Simulation summary

ZnO (space group P42/mnm), +2% uniaxial strain along [001]
functional: GGA-PBE
average transverse strain: -0.896 %

TaSiC2 (space group P3m1), -2.4% uniaxial deformation along [0001]
functional: GGA-PBEsol
average transverse strain: 0.700 %

calcium phosphide (space group P-3m1), -1% uniaxial deformation along [11-20]
functional: GGA-PBEsol
average transverse strain: 0.763 %

InScZnO4 (space group R3m), +3% uniaxial strain along [1-100]
functional: GGA-PBEsol
average transverse strain: -1.061 %

MgSn3O4 (space group Cm), -1.2% uniaxial deformation along [001]
functional: PBE+D3(BJ)
average transverse strain: 0.182 %

Nb2WCN2 (space group P3m1), -0.8% uniaxial deformation along [0001]
functional: GGA-PBE
average transverse strain: 0.145 %

ordered GaTe0.25Se0.5S0.25 (space group R3m), -1.5% uniaxial deformation along [11-20]
functional: PBE+D3(BJ)
average transverse strain: 0.354 %

Cu2ZnSnS4 (space group I-42m), +0.8% uniaxial strain along [001]
functional: r²SCAN
average transverse strain: -0.306 %

TiRuO4 (space group P-421m), +0.5% uniaxial deformation along [001]
functional: GGA-PBE
average transverse strain: -0.183 %

IGZO (space group R3m), -3% uniaxial deformation along [0001]
functional: LDA
average transverse strain: 1.040 %

HfCoNiSi2 (space group I-4m2), -3% uniaxial deformation along [001]
functional: GGA-PBE
average transverse strain: 1.177 %

B2NAs (space group P-4m2), -1% uniaxial strain along [001]
functional: GGA-PBE
average transverse strain: 0.216 %

ordered WS0.5Se1.5 (space group P3m1), +0.5% uniaxial deformation along [1-100]
functional: PBE+D3(BJ)
average transverse strain: -0.072 %

ordered Sc0.6In0.4N (space group R-3m), -3.6% uniaxial deformation along [0001]
functional: GGA-PBEsol
average transverse strain: 0.809 %

Na3Li2F5 (space group R-3m), +4.5% uniaxial strain along [0001]
functional: GGA-PBEsol
average transverse strain: -0.973 %

RbGaCuN2 (space group P-4m2), +3% uniaxial deformation along [001]
functional: LDA
remark: doubtful
average transverse strain: -0.788 %

Ge2InSbTe5 (space group P3m1), +1.6% uniaxial strain along [1-100]
functional: r2SCAN+rVV10
average transverse strain: -0.562 %

Co2Au3In3 (space group P3m1), -1.5% uniaxial deformation along [0001]
functional: rVV10
average transverse strain: 0.729 %

PbCdSSe (space group P63mc), -0.75% uniaxial deformation along [0001]
functional: GGA-PBE
average transverse strain: 0.158 %

ZrCo6Ge3Si3 (space group P-6m2), +0.8% uniaxial deformation along [1-100]
functional: r²SCAN
average transverse strain: -0.159 %

ordered Mg0.25Zn0.75O (space group P-4m2), +4.5% uniaxial deformation along [110]
functional: GGA-PBEsol
average transverse strain: -1.915 %

Li2SrTa2O7 (space group I4/mmm), +1.5% uniaxial deformation along [001]
functional: GGA-PBE
average transverse strain: -0.213 %

ordered InP0.5As0.5 (space group P-4m2), +3% uniaxial deformation along [001]
functional: GGA-PBEsol
average transverse strain: -0.993 %

ordered MgSn0.5Ge0.5O3 (space group R3), -1% uniaxial deformation along [11-20]
functional: GGA-PBE
average transverse strain: 0.282 %